Task: estimate the DFT-r2SCAN result for Cl substituting for Si at the coincidence interface of tetragonal MoSi2(110) with Si-terminated 3C-SiC(111) (1 solute per 0.71 nm², 4:9 surface unit cell match, twist angle 0.1°, SiC strain -2% and -2.3%) (remark: not checked against measurements; an idealized interface, with no sites tried inside the SiC).
Answer: segregation energy at the most stable site, relative to a substitutional site in bulk MoSi2 (negative = favorable segregation) -3.24 eV

Q: What does DFT-r2SCAN give for Sb replacing Si at the (114)[1-10] STGB in C11b MoSi2 (one Si atom replaced by solute per 0.81 nm² of GB, 0.7 Å from the boundary plane) (remark: not checked against measurements)?
A: The solute segregation energy, referenced to a substitutional site in bulk MoSi2 (negative values favour segregation) is -0.01 eV.

Task: estimate the DFT-r2SCAN result for Si substituting for Mo at the coincidence interface of tetragonal MoSi2(110) with N-terminated TiN(111) (one antisite atom per 0.71 nm², matched at 4:9 surface cells, rotated by 0.1°, TiN strained by 0.9% and 0.6%) (remark: not checked against measurements; an idealized interface, with no sites tried inside the TiN; the antisite atom relaxes over 1 Å off that site).
Answer: segregation energy at the most stable site, relative to a substitutional site in bulk MoSi2 (negative = favorable segregation) -5.84 eV

Task: estimate the DFT-r2SCAN result for Mo substituting for Si at the coincidence interface of tetragonal MoSi2(110) with N-terminated wurtzite AlN(000-1) (4:9 surface-cell coincidence at 0.1° rotation, AlN strained by -2.8% and -3.1%, one antisite atom per 0.71 nm²) (remark: not checked against measurements; an idealized interface, with no sites tried inside the AlN).
Answer: segregation energy at the most stable site, relative to a substitutional site in bulk MoSi2 (negative = favorable segregation) -3.65 eV